Computed values

According to WC, ordered InAs0.8Sb0.2 (I-4m2, no. 119) has a volume of 29.8 Å³ per atom.

According to HSE06 hybrid DFT, ordered Hg0.4Zn0.6S0.2Se0.8 (R3m, no. 160) (+1.2% biaxial strain in the (11-20) plane) has a volume of 25.2 Å³ per atom.

According to vdW-DF-C09, Tl2SCl6 (Fm-3m, no. 225) (remark: without LO-TO splitting) has a highest zone-center phonon of 361 cm⁻¹.

According to HSE06 hybrid DFT, CoAuK2O4 (Pm, no. 6) has a lattice constant a of 5.716 Å, a lattice constant b of 4.436 Å, a lattice constant c of 11.85 Å, a density of 4.398 g/cm³ and a mean distance to the nearest neighbour of 2.058 Å.

According to DFT (PBEsol), Bi2BaS2O4 (C2, no. 5) has a shear modulus (Hill average) of 23.86 GPa, a Young's modulus (Hill average) of 63.03 GPa, a highest zone-centre vibration of the computed cell of 522.9 cm⁻¹, an energy of mixing from BaBi2O6 and BaBi2S6 in the P-31m structure of -8.867 meV/atom, a Poisson's ratio (Hill average) of 0.321 and a longitudinal speed of sound in a polycrystal of 3.797 km/s.

At the HISS+SOC level, HfSi4C5 (Cm, no. 8) (on the lattice of GeSi4C5) shows a density of states within about 0.2 eV of the Fermi level of 0.213 states/eV per atom.

At the AM05 level, InHg2CsSe4 (I222, no. 23) shows a volume of 35.4 Å³ per atom.

According to MACE-MPA-0 (machine-learned potential), Co2MoTa (Cmmm, no. 65) has a bulk modulus of 232 GPa.

At the HISS level, CdY3C (Pm-3m) shows a computed band gap of 0.00 eV.

According to BLYP, WCs2OCl5 (I4mm, no. 107) has a density of states within about 0.2 eV of the Fermi level of 0.493 states/eV per atom.

According to TASK, NaSe (P-1) has a computed band gap of 2.02 eV.

According to DFT-LDA, AlRu2Si (Fm-3m, no. 225) (+1% uniaxial strain along [110]) has a density of states within about 0.2 eV of the Fermi level of 0.441 states/eV per atom and a mean Fermi velocity of 5.955 10⁵ m/s.